Calculated properties

r2SCAN meta-GGA gives Ca2Cu2ThS5 in C2/m an average electron effective mass of 0.74 m_0.